CH₃NC(CH₃)(O)NCH₃(ads) → CH₃NC(CH₃)O(ads) + CH₃N(ads) on Rh(111)
functional: harmonic transition-state theory on optB88-vdW//rev-vdW-DF2
remark: the same calculation in rev-vdW-DF2 missed its lab check on barriers
log10(k_1/s⁻¹), forward step, T = 200 °C: 11.6
log10(k_1/s⁻¹), forward step, T = 300 °C: 12.0
log10(k_1/s⁻¹), forward step, T = 400 °C: 12.3
log10 of the reverse rate constant in s⁻¹ at 300 °C, per site at unit coverages: -5.8

amorphous HfO₂ with 6.7 OH/nm², MoO2Cl2 adsorbed on a full inhibitor layer of aniline (bound by aniline + OH* → C6H6N* + H2O; 4.2 per nm²), less one molecule per cell,, 1.19 nm² of surface per supercell
functional: transition-state theory on r²SCAN+rVV10
remark: not checked against measurements; one patch of a glass that a learned potential made; the adsorbed precursor has a lower state, perhaps behind a barrier; with estimated vibrations
Arrhenius activation energy for molecular desorption (400 °C): 1.28 eV
log10 of the frequency factor for molecular desorption in s⁻¹ at 400 °C: 18.3
log10 of the first-order rate constant for molecular desorption in s⁻¹ at 250 °C: 6.0
log10 of the first-order rate constant for molecular desorption in s⁻¹ at 400 °C: 8.7
log10 of the first-order rate constant for molecular desorption in s⁻¹ at 550 °C: 10.5

InGaZnO4 in P2/m, vacancy of Ga next to a vacancy of O, with its cations ordered, on the O site with 2 Ga + 2 Zn neighbours at a mean 1.99 Å, net spin 1 μB at charge 0 and 0 μB at charge -1
functional: r2SCAN
mass-weighted displacement ΔQ between charge states 0 and -1: 1.18 amu^½ Å
maximum atomic displacement between charge states 0 and -1: 0.07 angstrom

a free-standing (100) film of 4 cation layers cut from polar orthorhombic (Pca21) Hf0.5Zr0.5O2, polar axis c, Hf and Zr in alternate planes, with 2 × (O replaced by 2 F) on each face per 26 Å² cell
functional: r²SCAN on r²SCAN+rVV10 geometries
remark: not checked against measurements
γ_surf (mean of both faces, relative to the crystal and free HF and H2O at 0 K): -1.24 J m⁻²
E_rel w.r.t. bulk monoclinic P21/c, HF(g) and H₂O(g) at 0 K: -437.2 meV per cation
E(parent bulk) − E(monoclinic P21/c bulk): 54.6 meV per cation
reaction energy ΔE_r of the pristine film with HF, releasing H₂O, per O replaced by 2 F (negative if favourable): -2.224 eV
vacuum level offset ΔE_vac (positive polar face minus negative polar face): -0.03 eV

gas-phase reaction Al(CH3CH(CH2)CH3)2(EtCp) → Al(CH3CH(CH2)CH3)(EtCp)(CH3) + CH3CHCH2
functional: PBE0-D3(BJ)
remark: a bond opens before this saddle, over an unknown barrier
imaginary frequency of the transition state (magnitude): 446 cm^-1
C–C distance at the transition state (breaking bond): 2.153 angstrom
Al–C distance in the transition state, breaking bond: 2.033 angstrom
length of the forming Al-C bond in the transition state: 2.161 angstrom

amorphous Al₂O₃ with 7.2 OH/nm², reaction O-H* + WCl5 → O-WCl4* + HCl at a full inhibitor layer of acetylacetone (enol) (bound by Hacac + OH* → C5H7O2* + H2O; 3.6 per nm²), 10 Pa gas pressure, 1.11 nm² cell
functional: transition-state theory on optB88-vdW//r²SCAN+rVV10
remark: not checked against measurements; a surface atom is drawn up, over an unknown barrier; an unconfirmed saddle; one patch of a glass that a learned potential made; the slab has a lower form; with estimated vibrations
E_a(from adsorbed state, 400 °C) in the Arrhenius rate law: 1.51 eV
log10 of the rate constant from the adsorbed state in s⁻¹ at 400 °C: 0.9
log10 of the backward rate constant (s⁻¹) at 400 °C: 4.3
base-10 logarithm of the reactive sticking coefficient, 400 °C: -10.1

gaseous cyclo[C(CH3)CH2CH2CHCHCH]
functional: PBE0-D3(BJ)
molecular dipole: 0.73 D
HOMO energy (E_HOMO): -5.91 eV
computed HOMO-LUMO gap (E_LUMO − E_HOMO): 5.31 eV
zero-point energy (ZPE): 394.9 kJ mol⁻¹
standard entropy S° at 298 K: 339 J/(mol K)

SiF3N(CH3)2 adsorbed on Si-terminated C54-TiSi2(111)
functional: rev-vdW-DF2
r(C–N) within the adsorbate: 1.47 angstrom
r(N–Si) within the adsorbate: 1.71 angstrom
longest intra-adsorbate Si-F bond length: 1.59 angstrom